Cu3Mg2SbO6 (space group R-3c), electrons by HSE06 + spin-orbit coupling → Seebeck coefficient (1e+18 cm⁻³ doping, 600 K) -522 μV/K, Seebeck coefficient (1e+19 cm⁻³ doping, 600 K) -326 μV/K, Seebeck coefficient (1e+20 cm⁻³ doping, 600 K) -146 μV/K
barium calcium tungsten oxide (Ba2CaWO6) (space group C2/m), holes by r²SCAN + spin-orbit coupling → Seebeck coefficient (1e+18 cm⁻³ doping, 600 K) 846 μV/K, Seebeck coefficient (1e+19 cm⁻³ doping, 600 K) 648 μV/K, Seebeck coefficient (1e+20 cm⁻³ doping, 600 K) 449 μV/K, Seebeck coefficient (1e+21 cm⁻³ doping, 600 K) 251 μV/K
germanium(IV) selenide (GeSe2) (space group Fdd2), holes by r²SCAN + spin-orbit coupling (remark: The holes are so heavy that they may hop rather than move in bands, which the calculation assumes) → Seebeck coefficient (1e+18 cm⁻³ doping, 600 K) 790 μV/K, Seebeck coefficient (1e+19 cm⁻³ doping, 600 K) 592 μV/K, Seebeck coefficient (1e+20 cm⁻³ doping, 600 K) 394 μV/K, Seebeck coefficient (1e+21 cm⁻³ doping, 600 K) 197 μV/K
CaHf(PO4)2 (space group C2/m), electrons by HSE06 + spin-orbit coupling → Seebeck coefficient (1e+18 cm⁻³ doping, 600 K) -646 μV/K, Seebeck coefficient (1e+19 cm⁻³ doping, 600 K) -448 μV/K, Seebeck coefficient (1e+20 cm⁻³ doping, 600 K) -257 μV/K, Seebeck coefficient (1e+21 cm⁻³ doping, 600 K) -106 μV/K
barium fluorozirconate (BaZrF6) (space group Cmme), holes by r²SCAN + spin-orbit coupling → Seebeck coefficient (1e+18 cm⁻³ doping, 600 K) 809 μV/K, Seebeck coefficient (1e+19 cm⁻³ doping, 600 K) 611 μV/K, Seebeck coefficient (1e+20 cm⁻³ doping, 600 K) 414 μV/K, Seebeck coefficient (1e+21 cm⁻³ doping, 600 K) 222 μV/K
MgCaBaAsP (space group Cmc21), holes by HSE06 + spin-orbit coupling → Seebeck coefficient (1e+18 cm⁻³ doping, 600 K) 541 μV/K, Seebeck coefficient (1e+19 cm⁻³ doping, 600 K) 346 μV/K, Seebeck coefficient (1e+20 cm⁻³ doping, 600 K) 170 μV/K, Seebeck coefficient (1e+21 cm⁻³ doping, 600 K) 56 μV/K
jadeite (AlNaSi2O6) (space group C2/c), holes by HSE06 + spin-orbit coupling → Seebeck coefficient (1e+18 cm⁻³ doping, 600 K) 838 μV/K, Seebeck coefficient (1e+19 cm⁻³ doping, 600 K) 639 μV/K, Seebeck coefficient (1e+20 cm⁻³ doping, 600 K) 442 μV/K, Seebeck coefficient (1e+21 cm⁻³ doping, 600 K) 251 μV/K
CaBa2B6O12 (space group R-3), holes by r²SCAN + spin-orbit coupling → Seebeck coefficient (1e+18 cm⁻³ doping, 600 K) 768 μV/K, Seebeck coefficient (1e+19 cm⁻³ doping, 600 K) 569 μV/K, Seebeck coefficient (1e+20 cm⁻³ doping, 600 K) 370 μV/K, Seebeck coefficient (1e+21 cm⁻³ doping, 600 K) 167 μV/K
LiCs2PO4 (space group Cmc21), holes by HSE06 + spin-orbit coupling (remark: The holes are so heavy that they may hop rather than move in bands, which the calculation assumes) → Seebeck coefficient (1e+18 cm⁻³ doping, 600 K) 814 μV/K, Seebeck coefficient (1e+19 cm⁻³ doping, 600 K) 616 μV/K, Seebeck coefficient (1e+20 cm⁻³ doping, 600 K) 418 μV/K, Seebeck coefficient (1e+21 cm⁻³ doping, 600 K) 220 μV/K
vanadyl trifluoride (VOF3) (space group P21/c), holes by r²SCAN + spin-orbit coupling (remark: The holes are so heavy that they may hop rather than move in bands, which the calculation assumes) → Seebeck coefficient (1e+18 cm⁻³ doping, 600 K) 869 μV/K, Seebeck coefficient (1e+19 cm⁻³ doping, 600 K) 670 μV/K, Seebeck coefficient (1e+20 cm⁻³ doping, 600 K) 472 μV/K, Seebeck coefficient (1e+21 cm⁻³ doping, 600 K) 274 μV/K
RhBi2 (space group P21/c), electrons by HSE06 + spin-orbit coupling → Seebeck coefficient (1e+18 cm⁻³ doping, 600 K) 14 μV/K, Seebeck coefficient (1e+19 cm⁻³ doping, 600 K) 10 μV/K, Seebeck coefficient (1e+20 cm⁻³ doping, 600 K) -33 μV/K, Seebeck coefficient (1e+21 cm⁻³ doping, 600 K) -77 μV/K
AlMgLa3SrO8 (space group Amm2), conduction electrons by HSE06 + spin-orbit coupling → Seebeck coefficient (1e+18 cm⁻³ doping, 600 K) -502 μV/K, Seebeck coefficient (1e+19 cm⁻³ doping, 600 K) -306 μV/K, Seebeck coefficient (1e+20 cm⁻³ doping, 600 K) -130 μV/K
CsBePO4 (space group Pnma), holes by HSE06 + spin-orbit coupling → Seebeck coefficient (1e+18 cm⁻³ doping, 600 K) 711 μV/K, Seebeck coefficient (1e+19 cm⁻³ doping, 600 K) 513 μV/K, Seebeck coefficient (1e+20 cm⁻³ doping, 600 K) 314 μV/K, Seebeck coefficient (1e+21 cm⁻³ doping, 600 K) 122 μV/K
AgLaO3 (space group Pbcm), conduction electrons by r²SCAN + spin-orbit coupling (remark: The undoped crystal's own electrons and holes change the coefficient by 10 μV/K or more up to 10¹⁸ per cm³ at 900 K, and the second set's often at heavier doping and lower temperature too. Those values hang on the gap, and on giving electrons and holes the same relaxation time. r2SCAN usually makes a gap too narrow. HSE06 gives these bands a gap of 2.71 eV) → Seebeck coefficient (1e+18 cm⁻³ doping, 600 K) -795 μV/K, Seebeck coefficient (1e+19 cm⁻³ doping, 600 K) -597 μV/K, Seebeck coefficient (1e+20 cm⁻³ doping, 600 K) -399 μV/K, Seebeck coefficient (1e+21 cm⁻³ doping, 600 K) -207 μV/K
brownmillerite-type In2Sr2O5, holes by HSE06 + spin-orbit coupling → Seebeck coefficient (1e+18 cm⁻³ doping, 600 K) 590 μV/K, Seebeck coefficient (1e+19 cm⁻³ doping, 600 K) 391 μV/K, Seebeck coefficient (1e+20 cm⁻³ doping, 600 K) 194 μV/K, Seebeck coefficient (1e+21 cm⁻³ doping, 600 K) 34 μV/K
CsH2PO2 (space group Pnma), electrons by r²SCAN + spin-orbit coupling → Seebeck coefficient (1e+18 cm⁻³ doping, 600 K) -704 μV/K, Seebeck coefficient (1e+19 cm⁻³ doping, 600 K) -506 μV/K, Seebeck coefficient (1e+20 cm⁻³ doping, 600 K) -309 μV/K, Seebeck coefficient (1e+21 cm⁻³ doping, 600 K) -124 μV/K
GaCo4CuS8 (space group F-43m), conduction electrons by HSE06 + spin-orbit coupling → Seebeck coefficient (1e+18 cm⁻³ doping, 600 K) -737 μV/K, Seebeck coefficient (1e+19 cm⁻³ doping, 600 K) -539 μV/K, Seebeck coefficient (1e+20 cm⁻³ doping, 600 K) -342 μV/K, Seebeck coefficient (1e+21 cm⁻³ doping, 600 K) -157 μV/K
thenardite-type cadmium orthosilicate, conduction electrons by HSE06 + spin-orbit coupling → Seebeck coefficient (1e+18 cm⁻³ doping, 600 K) -440 μV/K, Seebeck coefficient (1e+19 cm⁻³ doping, 600 K) -247 μV/K, Seebeck coefficient (1e+20 cm⁻³ doping, 600 K) -89 μV/K
Y4Na5Si4O16F (space group I-4), conduction electrons by HSE06 + spin-orbit coupling → Seebeck coefficient (1e+18 cm⁻³ doping, 600 K) -497 μV/K, Seebeck coefficient (1e+19 cm⁻³ doping, 600 K) -302 μV/K, Seebeck coefficient (1e+20 cm⁻³ doping, 600 K) -127 μV/K
Zr2NiRuBi2 (space group I-42d), electrons by HSE06 + spin-orbit coupling → Seebeck coefficient (1e+18 cm⁻³ doping, 600 K) -567 μV/K, Seebeck coefficient (1e+19 cm⁻³ doping, 600 K) -386 μV/K, Seebeck coefficient (1e+20 cm⁻³ doping, 600 K) -199 μV/K, Seebeck coefficient (1e+21 cm⁻³ doping, 600 K) -66 μV/K
TlAgSe (space group Pnma), holes by r²SCAN + spin-orbit coupling (remark: The undoped crystal's own electrons and holes change the coefficient by 10 μV/K or more up to 10¹⁸ per cm³ at 600 K and up to 10¹⁹ at 900 K, and the second set's often at heavier doping and lower temperature too. Those values, of which some even have their sign reversed, hang on the gap, and on giving electrons and holes the same relaxation time. r2SCAN usually makes a gap too narrow. HSE06 gives these bands a gap of 0.99 eV) → Seebeck coefficient (1e+18 cm⁻³ doping, 600 K) 660 μV/K, Seebeck coefficient (1e+19 cm⁻³ doping, 600 K) 473 μV/K, Seebeck coefficient (1e+20 cm⁻³ doping, 600 K) 282 μV/K, Seebeck coefficient (1e+21 cm⁻³ doping, 600 K) 122 μV/K
Ba2SrSnS4 (space group Imma), holes by HSE06 + spin-orbit coupling → Seebeck coefficient (1e+18 cm⁻³ doping, 600 K) 718 μV/K, Seebeck coefficient (1e+19 cm⁻³ doping, 600 K) 520 μV/K, Seebeck coefficient (1e+20 cm⁻³ doping, 600 K) 324 μV/K, Seebeck coefficient (1e+21 cm⁻³ doping, 600 K) 140 μV/K
MgBaSiS4 (space group P21/m), holes by r²SCAN + spin-orbit coupling → Seebeck coefficient (1e+18 cm⁻³ doping, 600 K) 687 μV/K, Seebeck coefficient (1e+19 cm⁻³ doping, 600 K) 488 μV/K, Seebeck coefficient (1e+20 cm⁻³ doping, 600 K) 291 μV/K, Seebeck coefficient (1e+21 cm⁻³ doping, 600 K) 97 μV/K
MgLu2Ge2 (space group P4/mbm), conduction electrons by r²SCAN + spin-orbit coupling (remark: The undoped crystal's own electrons and holes change the coefficient by 10 μV/K or more up to 10²¹ per cm³ at 300 K, up to 10²¹ at 600 K and up to 10²¹ at 900 K, and the second set's often at heavier doping and lower temperature too. Those values, of which some even have their sign reversed, hang on the overlap, and on giving electrons and holes the same relaxation time. r2SCAN can close a real gap. HSE06 gives these bands no gap) → Seebeck coefficient (1e+18 cm⁻³ doping, 600 K) 5 μV/K, Seebeck coefficient (1e+19 cm⁻³ doping, 600 K) 5 μV/K, Seebeck coefficient (1e+20 cm⁻³ doping, 600 K) 5 μV/K, Seebeck coefficient (1e+21 cm⁻³ doping, 600 K) 5 μV/K